Calculated properties

| Crystal | Space group | Case | Method | Remark | Result |
|---|---|---|---|---|---|
| m-ZrO2 (-111) slab in vacuum (P21/c, 5 cation layers) | - | O → NH substitution, 4 per 44 Å² on each side | r2SCAN+rVV10 | not checked against measurements; sensitive to the arrangement of H; the k-mesh can miss a band edge | electron affinity averaged over both surfaces 1.00 eV |
| low quartz (silica) | - | pair made of zirconium replacing silicon and phosphorus replacing silicon (ZrSi–PSi), charge 0, spin 1/2, about C1 symmetry, nucleus: Si with 4 O at 1.60 to 1.63 Å, 3.0 Å from the atom with the most spin | DD-PBE0 on HSE06 geometries | this charge is never the stable one; the isotropic part lacks core polarization | isotropic ²⁹Si hyperfine parameter A_iso -5.97 MHz; anisotropic ²⁹Si hyperfine constant b (A∥ = a + 2b) -0.60 MHz |
| In-Ga-Zn oxide (amorphous, 2:1:3 metal atomic ratio) | - | O atom (neighbours Ga at 1.90 Å (which has 4 O), Zn at 2.00 Å (4 O), Zn at 2.08 Å (4 O), In at 2.45 Å (6 O), Zn at 2.50 Å (5 O)), melt-quench model no. 4, without defects | r²SCAN | not checked against measurements; a learned potential made the glass | O 1s binding energy shift without final-state effects, relative to the O average in the defect-free film 0.41 eV |
| vapor-phase conversion of SiH2(CH3)(N(CH3)2) to SiH(CH3)2(N(CH3)2) through ligand exchange with Al(CH3)3 (coproduct AlH(CH3)2) | - | - | ωB97M-V//ωB97X-D3(BJ) | not checked against measurements | ΔrH(298 K) -4.1 kJ mol⁻¹; Gibbs free energy change for the reaction at 100 °C and 1 bar -6.0 kJ mol⁻¹; Gibbs free energy change for the reaction at 200 °C and 1 bar -7.0 kJ mol⁻¹; Gibbs free energy change for the reaction at 300 °C and 1 bar -8.0 kJ mol⁻¹; Gibbs free energy change for the reaction at 400 °C and 1 bar -9.1 kJ mol⁻¹ |
| the aqueous cleavage of the In-O bond of In(OH)2(H2O)-OGa(OH)2(H2O) (a cluster model of an oxide of In, Ga, Zn or Sn, such as IGZO or ITO) by H3PO4 | - | 3 further explicit waters, etchant at 1 mol/L, an alternative to the lowest path found, a path on which the metal first binds the new group | PBE0-D3(BJ)/SMD//B3LYP-D4 | this method missed its lab check; the metal has fewer neighbors than in many solids, so may react far more easily than its film; the metal may hold too few waters; ωB97M-V's barriers on metals are below measured ones; forms with a further bridge, which can be much lower, were left out | Gibbs free energy barrier at 25 °C (largest rise from the reactants or any preceding minimum) 44.6 kJ mol⁻¹ |
| aluminum nitride | - | pair made of zinc replacing aluminum and zinc replacing aluminum (ZnAl–ZnAl), charge -1, spin 1/2, about Cs symmetry, nucleus: Al with 4 N at 1.87 to 1.91 Å, 4.36 Å from the atom with the most spin, mean of 2 alike | PBEsol on HSE06 geometries | - | ²⁷Al quadrupolar coupling constant 3.18 MHz; ∫(ρ↑ − ρ↓) dV over the atom's Voronoi cell 0.002 electrons |
| atomic Cl adsorbate on Si-terminated tetragonal MoSi2(112) with a preadsorbed CO density of 9.7 per nm² | - | simulation cell of 1.24 nm² in the surface plane | rev-vdW-DF2 | the surface itself rearranges; the layer rearranges into a lower form than its reference; the layer has a lower arrangement that the search missed; may include a further rebuilding of the surface | q_Bader(ads) -0.67 e; ΔΦ_ads 0.02 eV; highest unscaled harmonic adsorbate frequency ω_max 324 cm^-1 |
| the reaction HfH(cyclo[CCHCHCHCH])Cp(NH)* → HfH(cyclo[CCHCHCHCH])(Cp)* + NH* on Hf/N-terminated HfN(100) | - | - | harmonic transition-state theory on rev-vdW-DF2 | this method missed its lab check on barriers | base-10 logarithm of the forward reaction rate constant in s⁻¹ at 200 °C -4.3; base-10 logarithm of the forward reaction rate constant in s⁻¹ at 300 °C -1.3; base-10 logarithm of the forward reaction rate constant in s⁻¹ at 400 °C 0.7; lg(k_rev/s⁻¹) at 300 °C, site-normalised, unit coverages 12.9 |
| Al7BN8 | Cm | Er on B's site, an ordered alloy, with chemical potentials relative to the elements of 0 eV for Er and 0 eV for B | r2SCAN with HSE06 band edges + a polaron self-interaction correction | not converged with the cell's size; the guest's 4f shell is frozen; not checked against measurements | formation energy E_f of the defect with charge +1 for a Fermi level at the top of the valence band -2.38 eV |
| OH/H-terminated Si(100)-(2×1) (one of each per dimer, all OH on the same side of the dimer row) | - | Sn atom (in Cl3Sn; bonded to 3 Cl, and to Si of the surface) of reacted SnCl4 (split into Cl3Sn (on Si) and Cl (on Si)), at a coverage of 0.85/nm² | r2SCAN ΔSCF on r2SCAN+rVV10 geometries | its lab check passed, but had no case like this; the surface is metastable, as it has a lower form; its calibration, in a metal, may not carry over; other products may be lower; less sure, as electrons probably drifted into a level that the hole pulls down | EB(Sn 3d5/2) (adsorbate-free surface E_vac = 0, calibrated to one experimental line) 491.60 eV |
| F-covered monoclinic ZrO2(-111), 18.0 F atoms/nm² | - | reaction Zr* + 4 F* + 2 CH3COOH(g) → Zr vacancy + ZrF2(CH3COO)2(g) + 2 HF(g) at a top Zr atom (originally bonded to 6 F; already out on the surface, 6.4 Å from its lattice site), 1.33 nm² cell of a rebuilt version of the surface | rev-vdW-DF2//r2SCAN+rVV10 | r2SCAN+rVV10 missed its lab check on which materials etch; the surface has many rebuilt forms, and lower ones may exist; the surface is metastable, as it has a lower form | overall reaction energy per atom removed 2.32 eV |
| hydroxylated monoclinic HfO2(001), with 7.6 bridging OH per nm², then modified (added HCl: 5.7 per nm²) | - | recoil ejection of Cl from the surface, kick along the outward normal to the Cl atom, which has no covalent bonds to the surface and is outermost, 1.06 nm² cell at 0 K | RPBE on r2SCAN geometries | not checked against measurements; it's an ion on the surface but leaves neutral, so this includes moving an electron | frozen-geometry removal energy E_rem of neutral Cl 5.10 eV |
| polar orthorhombic (Pca21) HfO2 with Y on 6.25% of the cation sites and compensating vacancies on 1.56% of the O sites | - | (001) film at -3% biaxial strain, one quasi-random Hf30Y2O63 cell, uniform polarization reversal with oxygen crossing the cation planes, through Pbcm | LDA | the same calculation in r2SCAN+rVV10 missed its lab check; real films switch at far lower fields | intrinsic coercive field from the maximum slope of the switching path, forward 20.8 MV/cm; backward intrinsic coercive field (maximum-slope estimate from the switching path) 19.9 MV/cm |
| amorphous Ta2O5 with 4.7 OH groups/nm² | - | adsorbed product of the step O-H* + O-Ta(NMe2)4* → (O)2Ta(NMe2)3* + HNMe2 (earlier: Ta(NMe2)5 binds at O-H and loses NMe2 as HNMe2), at a coverage of 0.79/nm² | r2SCAN on r2SCAN+rVV10 geometries | one small patch, and a learned potential made the glass; the surface is metastable, as it has a lower form; the product may have lower forms | vacuum level (VL) shift due to the adsorbate, referenced to the adsorbate-free surface -0.85 eV |
| hydroxylated wurtzite ZnO(10-10), with 3.0 terminal OH, 3.0 bridging OH and 3.0 H2O per nm² | - | reaction O-H* + SiCl4 → O-SiCl3* + HCl (first ligand exchange), 1.34 nm² cell | rev-vdW-DF2//r2SCAN+rVV10 | r2SCAN+rVV10 missed its lab check on barriers; a barrierless path may exist; a higher saddle may lie on the way; a lower path may exist; a surface atom is also pulled from its site; the path ends above the lowest product, and the step's own rise may be far lower; the saddle covers only part of the step | effective energy barrier including the desorption step (largest climb from any state to any later state) 1.83 eV |
| hexagonal ruthenium | P6_3/mmc, No. 194 | substitutional-interstitial W-N pair (W on the Ru site), cell with 96 lattice sites, defect–defect distance 3.63 Å, 2 bridging host atoms, N 6-fold coordinated to Ru | r²SCAN | - | shortest N-Ru interatomic distance 1.99 Å |